Calculated properties

| Formula | Case | Method | E(ε) − E(0) [meV atom⁻¹] | Average of the two in-plane principal stresses (tension taken as positive) [GPa] |
|---|---|---|---|---|
| β-CoAl | +1% biaxial strain in the (111) plane | EAM (force field) | 1.937 | 2.307 |